r2SCAN+rVV10 run on non-crystalline Si4O5N2, reaction Si-O + H2 → Si-H + H-O of one molecule with one Si-O bond, at one 1.69 Å bond picked for a low transition state, with the attacked Si bonded to 3 N and 1 O, and the leaving O to 2 Si at an angle of 94° to the bond, in the product (remark: a learned potential made the glass) finished: separation between the Si under attack and the departing O = 2.89 angstrom, distance between the attacked Si and the attacking H of the molecule = 1.47 angstrom, distance d(H–H) between the molecule's attacking atom and the atom being transferred = 2.04 angstrom, distance between the leaving O and the transferred H = 0.97 angstrom
r2SCAN+rVV10 run on x = 1.5 composition of a-SiOₓ modeled by Si44O66, reaction Si-O + H2 → Si-H + H-O of one molecule with one Si-O bond, at one 1.66 Å bond picked for a low transition state, with the attacked Si bonded to 2 O and 2 Si, and the leaving O to 2 Si at an angle of 147° to the bond, in the product (remark: the glass is a bond-switching model) finished: separation between the Si under attack and the departing O = 3.17 angstrom, distance between the attacked Si and the attacking H of the molecule = 1.51 angstrom, distance d(H–H) between the molecule's attacking atom and the atom being transferred = 1.55 angstrom, distance between the leaving O and the transferred H = 0.97 angstrom
r2SCAN+rVV10 run on amorphous Si36O75H6 cell representing SiO2 with one OH per six silicon atoms, reaction Si-O + H2S → Si-SH + H-O of one molecule with one Si-O bond, product of attack on a representative 1.61 Å Si–O bond, attacked Si initially coordinated by 4 O, leaving O by 2 Si at 150° to that bond (remark: the glass is a bond-switching model) finished: separation between the Si under attack and the departing O = 2.88 angstrom, Si–S_mol distance at the attacked Si = 2.13 angstrom, S–H distance (S from the molecule, H the transferred atom) = 2.72 angstrom, distance between the leaving O and the transferred H = 0.97 angstrom
r2SCAN+rVV10 run on compacted SiO2 glass, reaction Si-O + NH3 → Si-NH2 + H-O of one molecule with one Si-O bond, at one typical 1.62 Å bond of the attacked SiO4 unit, leaving O shared by 2 Si with a bond angle of 125°, molecule adjacent prior to reaction (remark: the glass is a bond-switching model; other bonds change too) finished: separation between the Si under attack and the departing O = 1.59 angstrom, Si–N_mol distance at the attacked Si = 3.20 angstrom, N–H distance (N from the molecule, H the transferred atom) = 1.01 angstrom, distance between the leaving O and the transferred H = 2.46 angstrom
r2SCAN+rVV10 run on amorphous Zn2SiO4, reaction Si-O + H2 → Si-H + H-O of one molecule with one Si-O bond, at one 1.6 Å bond picked for a low transition state, with the attacked Si bonded to 4 O, and the leaving O to 1 Si and 1 Zn at an angle of 109° to the bond, in the product (remark: a learned potential made the glass; other bonds change too; reducing the cations instead may be far more favourable) finished: separation between the Si under attack and the departing O = 2.72 angstrom, distance between the attacked Si and the attacking H of the molecule = 1.49 angstrom, distance d(H–H) between the molecule's attacking atom and the atom being transferred = 2.19 angstrom, distance between the leaving O and the transferred H = 0.99 angstrom